a-In–Ga–Zn–O with cation ratio In:Ga:Zn = 2:3:1, O atom (bonded to 2 In and 1 Ga; 2.86 Å from the defect) at an O vacancy (charge 0; the missing O was bonded to 3 In; nearest metals In at 1.8 Å, In at 2.0 Å, In at 2.5 Å, Zn at 3.4 Å and Ga at 3.5 Å) | LAK on r2SCAN geometries (remark: such values missed their lab check; a learned potential made the glass) | ¹⁷O NMR quadrupolar coupling parameter C_Q: 5.84 MHz
amorphous indium zinc oxide with an atomic In:Zn ratio of 5:1, O atom (bonded to 3 In and 1 Zn; 2.60 Å from the defect) at an O vacancy with one H 2.8 Å away (charge -1; as H on metal; the missing O was bonded to 2 In and 1 Zn; the metals nearest to the vacant site are In at 1.8 Å, Zn at 1.9 Å, In at 2.5 Å, Zn at 2.7 Å and In at 3.6 Å) | r²SCAN (remark: such values missed their lab check; a learned potential made the glass; it may ionize in a larger cell; metals trap two of the electrons, and in HSE06 such forms are almost never as stable as charge +1) | ¹⁷O NMR quadrupolar coupling parameter C_Q: -1.22 MHz | EFG asymmetry parameter η: 0.33
amorphous indium zinc oxide with an atomic In:Zn ratio of 1:2, O atom (bonded to 1 In and 3 Zn at 1.91 to 2.22 Å), quenched structure 5, no defects | r2SCAN with semicore states (remark: such values missed their lab check; a learned potential made the glass) | ¹⁷O NMR quadrupolar coupling parameter C_Q: 2.09 MHz
a-In–Ga–Zn–O with cation ratio In:Ga:Zn = 5:1:3, O atom (bonded to 1 In, 1 Ga and 2 Zn; to 1 Ga and 2 Zn without the defect; 2.92 Å from the defect) at an O vacancy holding two H (charge +2; as one H on metal and a hydroxyl; the missing O was bonded to 2 In and 2 Zn; nearest metals In at 1.9 Å, Zn at 2.1 Å, Zn at 2.2 Å, In at 2.6 Å and Zn at 3.7 Å) | HSE06 on r2SCAN geometries (remark: such values missed their lab check; a learned potential made the glass) | ¹⁷O NMR quadrupolar coupling parameter C_Q: 3.88 MHz
amorphous gallium zinc oxide with an atomic Ga:Zn ratio of 1:2, O atom (bonded to 1 Ga and 2 Zn; 3.46 Å from the defect) at an O vacancy holding one H (charge +1; as H on metal; the missing O was bonded to 4 Zn; nearest metals Zn at 1.7 Å, Zn at 2.0 Å, Zn at 2.2 Å, Zn at 2.7 Å and Zn at 3.2 Å) | LAK on r2SCAN geometries (remark: such values missed their lab check; a learned potential made the glass) | ¹⁷O NMR quadrupolar coupling parameter C_Q: 5.13 MHz
Ga$_2$O$_3$ (amorphous), O atom (bonded to 3 Ga; 3.97 Å from the defect) (the higher in coupling of 2 such) at an O vacancy holding one H (charge -1; as H on metal; the missing O was bonded to 3 Ga; nearest metals Ga at 1.7 Å, Ga at 1.9 Å, Ga at 2.1 Å, Ga at 3.1 Å and Ga at 3.3 Å) | r²SCAN (remark: such values missed their lab check; a learned potential made the glass; metals trap two of the electrons; includes a lasting rearrangement of the glass) | ¹⁷O NMR quadrupolar coupling parameter C_Q: 5.78 MHz | EFG asymmetry parameter η: 0.11
amorphous InGaZnO4, O atom (bonded to 1 In, 1 Ga and 1 Zn; 3.02 Å from the defect) at an O vacancy holding one H (charge -1; as H on metal; the missing O was bonded to 1 In, 1 Ga and 1 Zn; nearest metals Zn at 1.7 Å, In at 1.9 Å, Ga at 2.3 Å, Ga at 2.6 Å and Ga at 3.1 Å) | LAK on r2SCAN geometries (remark: such values missed their lab check; a learned potential made the glass; it may ionize in a larger cell; metals trap two of the electrons, and in HSE06 such forms are almost never as stable as charge +1) | ¹⁷O NMR quadrupolar coupling parameter C_Q: 4.75 MHz
a-In–Ga–Zn–O with cation ratio In:Ga:Zn = 2:1:3, O atom (bonded to 2 In and 2 Zn; 3.35 Å from the defect) at an O vacancy (charge +2; the missing O was bonded to 3 In and 1 Zn; nearest metals In at 2.3 Å, In at 2.3 Å, In at 2.4 Å, Zn at 2.8 Å and Zn at 3.3 Å) | HSE06 on r2SCAN geometries (remark: such values missed their lab check; a learned potential made the glass) | ¹⁷O NMR quadrupolar coupling parameter C_Q: 3.01 MHz
amorphous indium gallium oxide with an atomic In:Ga ratio of 1:2, O atom (bonded to 3 Ga at 1.87 to 2.02 Å), quenched structure 6, no defects | LAK on r2SCAN geometries (remark: such values missed their lab check; a learned potential made the glass) | ¹⁷O NMR quadrupolar coupling parameter C_Q: 5.02 MHz
amorphous In-Ga-Zn oxide (In:Ga:Zn = 1:2:1), O atom (bonded to 1 In and 2 Ga at 1.84 to 2.06 Å), defect-free, quenched sample 8 | LAK on r2SCAN geometries (remark: such values missed their lab check; a learned potential made the glass) | ¹⁷O NMR quadrupolar coupling parameter C_Q: 4.65 MHz
amorphous indium gallium oxide with an atomic In:Ga ratio of 2:1, O atom (bonded to 4 In at 2.15 to 2.58 Å), quenched structure 6, no defects | r2SCAN with semicore states (remark: such values missed their lab check; a learned potential made the glass) | ¹⁷O NMR quadrupolar coupling parameter C_Q: 3.63 MHz
amorphous In-Ga-Zn oxide (In:Ga:Zn = 2:1:1), O atom (bonded to 2 In and 2 Zn; 2.67 Å from the defect) at an O vacancy with one H 2.1 Å away (charge -1; as H on metal; the missing O was bonded to 2 Ga and 1 Zn; the metals nearest to the vacant site are Ga at 1.6 Å, Zn at 1.9 Å, Ga at 1.9 Å, Ga at 2.7 Å and Zn at 3.4 Å) | r²SCAN (remark: such values missed their lab check; a learned potential made the glass; it may ionize in a larger cell; metals trap two of the electrons, and in HSE06 such forms are almost never as stable as charge +1) | ¹⁷O NMR quadrupolar coupling parameter C_Q: -3.40 MHz | EFG asymmetry parameter η: 0.21
amorphous indium zinc oxide with an atomic In:Zn ratio of 1:5, O atom (bonded to 4 Zn; 2.97 Å from the defect) (the lower in coupling of 2 such) at an O vacancy holding one H (charge +1; as H on metal; the missing O was bonded to 4 Zn; nearest metals Zn at 1.9 Å, Zn at 2.0 Å, Zn at 2.0 Å, Zn at 2.6 Å and In at 3.0 Å) | LAK on r2SCAN geometries (remark: such values missed their lab check; a learned potential made the glass; the sign means little, as η is near 1) | ¹⁷O NMR quadrupolar coupling parameter C_Q: -1.40 MHz
amorphous In2O3, O atom (neighbours In at 2.07 Å (which has 4 O), In at 2.11 Å (5 O), In at 2.14 Å (5 O); 2.1 Å from the defect) at an O vacancy (charge +2; the missing O was bonded to 4 In; nearest metals In at 2.2 Å, In at 2.6 Å, In at 2.7 Å, In at 2.8 Å and In at 3.6 Å) | r²SCAN (remark: such values missed their lab check; a learned potential made the glass; includes a lasting rearrangement of the glass) | ¹⁷O NMR quadrupolar coupling parameter C_Q: 5.99 MHz | EFG asymmetry parameter η: 0.09
a-In–Ga–Zn–O with cation ratio In:Ga:Zn = 5:1:6, O atom (bonded to 3 In and 1 Zn at 2.08 to 2.40 Å), quenched structure 7, no defects | LAK on r2SCAN geometries (remark: such values missed their lab check; a learned potential made the glass) | ¹⁷O NMR quadrupolar coupling parameter C_Q: 3.38 MHz
a-In–Ga–Zn–O with cation ratio In:Ga:Zn = 1:3:2, O atom (bonded to 1 In, 2 Ga and 1 Zn; 2.54 Å from the defect) at interstitial H (charge -1; as H on metal; nearest metals Ga at 1.6 Å, Zn at 1.8 Å, Ga at 3.1 Å, In at 3.2 Å and Ga at 3.3 Å) | r²SCAN (remark: such values missed their lab check; a learned potential made the glass; usually not the lowest form at this charge) | ¹⁷O NMR quadrupolar coupling parameter C_Q: 1.43 MHz | EFG asymmetry parameter η: 0.78
amorphous indium gallium oxide with an atomic In:Ga ratio of 3:1, O atom (bonded to 1 In and 2 Ga; 2.67 Å from the defect) at an O vacancy holding one H (charge +1; as H on metal; the missing O was bonded to 3 In and 1 Ga; nearest metals In at 2.0 Å, In at 2.1 Å, Ga at 2.1 Å, In at 2.7 Å and Ga at 3.7 Å) | HSE06 on r2SCAN geometries (remark: such values missed their lab check; a learned potential made the glass) | ¹⁷O NMR quadrupolar coupling parameter C_Q: 5.40 MHz
amorphous gallium zinc oxide with an atomic Ga:Zn ratio of 1:5, O atom (bonded to 1 Ga and 3 Zn at 1.82 to 2.13 Å), quenched structure 3, no defects | LAK on r2SCAN geometries (remark: such values missed their lab check; a learned potential made the glass) | ¹⁷O NMR quadrupolar coupling parameter C_Q: -1.60 MHz
amorphous gallium zinc oxide with an atomic Ga:Zn ratio of 5:1, O atom (bonded to 3 Ga; 3.35 Å from the defect) at interstitial H (charge -1; as a hydroxyl; nearest metals Ga at 2.3 Å, Ga at 2.3 Å, Zn at 3.0 Å, Ga at 3.0 Å and Ga at 3.1 Å) | LAK on r2SCAN geometries (remark: such values missed their lab check; a learned potential made the glass; the structure isn't a minimum in HSE06; metals trap two of the electrons) | ¹⁷O NMR quadrupolar coupling parameter C_Q: 4.76 MHz
amorphous In-Ga oxide (In:Ga = 1:1), O atom (bonded to 1 In and 2 Ga; 4.00 Å from the defect) at interstitial H (charge +1; as a hydroxyl; nearest metals Ga at 2.5 Å, In at 2.6 Å, Ga at 2.6 Å, Ga at 2.7 Å and In at 2.8 Å) | r²SCAN (remark: such values missed their lab check; a learned potential made the glass; includes a lasting rearrangement of the glass) | ¹⁷O NMR quadrupolar coupling parameter C_Q: 5.36 MHz | EFG asymmetry parameter η: 0.28
a-In–Ga–Zn–O with cation ratio In:Ga:Zn = 1:1:4, O atom (bonded to 1 In, 1 Ga and 2 Zn; 3.77 Å from the defect) at interstitial H (charge -1; as a hydroxyl; nearest metals Zn at 2.5 Å, In at 2.6 Å, Zn at 2.9 Å, In at 2.9 Å and Zn at 3.4 Å) | LAK on r2SCAN geometries (remark: such values missed their lab check; a learned potential made the glass; metals trap two of the electrons, and in HSE06 such forms are almost never as stable as charge +1; includes a lasting rearrangement of the glass) | ¹⁷O NMR quadrupolar coupling parameter C_Q: -2.06 MHz
a-In–Ga–Zn–O with cation ratio In:Ga:Zn = 1:3:6, O atom (bonded to 1 In, 1 Ga and 2 Zn at 1.91 to 2.24 Å), quenched structure 5, no defects | LAK on r2SCAN geometries (remark: such values missed their lab check; a learned potential made the glass) | ¹⁷O NMR quadrupolar coupling parameter C_Q: -3.86 MHz
amorphous gallium zinc oxide with an atomic Ga:Zn ratio of 1:1, O atom (bonded to 2 Ga and 2 Zn; 3.28 Å from the defect) at an O vacancy holding one H (charge +1; as H on metal; the missing O was bonded to 2 Ga and 1 Zn; nearest metals Ga at 1.8 Å, Ga at 1.9 Å, Zn at 2.6 Å, Zn at 2.9 Å and Ga at 3.3 Å) | r²SCAN (remark: such values missed their lab check; a learned potential made the glass) | ¹⁷O NMR quadrupolar coupling parameter C_Q: -2.48 MHz | EFG asymmetry parameter η: 0.60
amorphous indium gallium oxide with an atomic In:Ga ratio of 1:5, O atom (bonded to 1 In and 2 Ga at 1.85 to 2.11 Å), quenched structure 5, no defects | r2SCAN with semicore states (remark: such values missed their lab check; a learned potential made the glass) | ¹⁷O NMR quadrupolar coupling parameter C_Q: 4.88 MHz